First-principles data

interface of β-Al0.25In0.5Ga1.25O3 with β-AlIn0.25Ga0.75O3, coherently strained to (010)-oriented β-Ga2O3
functional: a dielectric-dependent hybrid with spin–orbit coupling
conduction-band offset (second layer minus the first layer): 0.963 eV
computed band gap E_g of the first layer: 4.58 eV
computed band gap E_g of the second layer: 5.73 eV

interface of In0.25Ga0.75P with GaAs0.125P0.875, coherently strained to (001)-oriented GaAs
functional: HSE06 with spin–orbit coupling
conduction-band offset (second layer minus the first layer): -0.164 eV
valence-band offset (first layer minus the second layer): -0.140 eV
computed band gap E_g of the first layer: 1.92 eV
computed band gap E_g of the second layer: 1.61 eV

interface of In0.75Al0.125Ga0.125As with In0.75Al0.25As, coherently strained to (001)-oriented In0.625Al0.375As
functional: HSE06 with spin–orbit coupling
conduction-band offset (second layer minus the first layer): 0.165 eV
valence-band offset (first layer minus the second layer): 0.0637 eV
computed band gap E_g of the first layer: 0.637 eV
computed band gap E_g of the second layer: 0.866 eV

interface of AlAs0.1875P0.8125 with GaP, coherently strained to (001)-oriented AlAs0.1875P0.8125
functional: HSE06 with spin–orbit coupling
conduction-band offset (second layer minus the first layer): 0.415 eV
valence-band offset (first layer minus the second layer): -0.521 eV
computed band gap E_g of the first layer: 2.15 eV
computed band gap E_g of the second layer: 2.04 eV

interface of In0.125Ga0.875As with Al0.0625Ga0.9375As0.75P0.25, coherently strained to (001)-oriented GaAs
functional: HSE06 with spin–orbit coupling
conduction-band offset (second layer minus the first layer): 0.310 eV
valence-band offset (first layer minus the second layer): 0.169 eV
computed band gap E_g of the first layer: 1.09 eV
computed band gap E_g of the second layer: 1.57 eV

interface of β-Al0.75In0.5Ga0.75O3 with β-Al1.25In0.5Ga0.25O3, coherently strained to (010)-oriented β-Ga2O3
functional: a dielectric-dependent hybrid with spin–orbit coupling
conduction-band offset (second layer minus the first layer): 0.449 eV
computed band gap E_g of the first layer: 4.96 eV
computed band gap E_g of the second layer: 5.59 eV

AlAs0.875Sb0.125/In0.4375Al0.375Ga0.1875As on GaAs0.4375Sb0.5625(110)
functional: HSE06 with spin–orbit coupling
conduction-band offset (second layer minus the first layer): -0.476 eV
valence-band offset (first layer minus the second layer): -0.0423 eV
computed band gap E_g of the first layer: 1.63 eV
computed band gap E_g of the second layer: 1.11 eV

interface of Si0.09375Ge0.90625 with MgS0.6875Se0.3125, coherently strained to (110)-oriented GaAs
functional: HSE06 with spin–orbit coupling
remark: this method failed a lab check: barrier for electrons
conduction-band offset (second layer minus the first layer): 0.407 eV

interface of ZnS0.875Te0.125 with Hg0.25Zn0.75S0.9375Te0.0625, coherently strained to (001)-oriented Zn0.75Cd0.25S
functional: HSE06 with spin–orbit coupling
conduction-band offset (second layer minus the first layer): -0.666 eV
valence-band offset (first layer minus the second layer): 0.0444 eV
computed band gap E_g of the first layer: 2.60 eV
computed band gap E_g of the second layer: 1.98 eV

interface of ZnTe with Zn0.5Cd0.3125Mg0.1875Te, coherently strained to (001)-oriented Zn0.5Cd0.3125Mg0.1875Te
functional: HSE06 with spin–orbit coupling
conduction-band offset (second layer minus the first layer): -0.106 eV
valence-band offset (first layer minus the second layer): 0.235 eV
computed band gap E_g of the first layer: 1.73 eV
computed band gap E_g of the second layer: 1.86 eV

β-Al0.5In0.25Ga1.25O3/β-AlIn0.25Ga0.75O3 on β-Al0.5In0.25Ga1.25O3(001)
functional: a dielectric-dependent hybrid with spin–orbit coupling
conduction-band offset (second layer minus the first layer): 0.336 eV
computed band gap E_g of the first layer: 5.11 eV
computed band gap E_g of the second layer: 5.65 eV

interface of CaHfO3 with CaSnO3, coherently strained to (001)-oriented KNbO3
functional: a dielectric-dependent hybrid with spin–orbit coupling
remark: this method failed a lab check: barrier for electrons
conduction-band offset (second layer minus the first layer): -2.23 eV